Simulation summary

1. Si dangling bond back-bonded to two Si and one O near the interface of the HfO₂/SiO₂/Si(001) stack, interface 1 (SiO₂ on the upper Si(001) face), 0.6 Å into the Si: HISS (remark: one site in one model; shallow levels aren't counted) most stable defect charge state with the Fermi energy at the top of the silicon valence band 1 e, equilibrium charge state at EF = EC in Si 0.00 e
2. interstitial H near the interface of SiO2 on Si(001) (model 2), 0.1 Å into the Si from interface 2, bonded to 2 Si at charge +1, bonded to 1 Si at charge -1: TASK (remark: one site in one model; shallow levels aren't counted; includes a wider rearrangement of the stack; its depth differs with its charge) most stable defect charge state with the Fermi energy at the top of the silicon valence band 1 e, equilibrium charge state at EF = EC in Si -1 e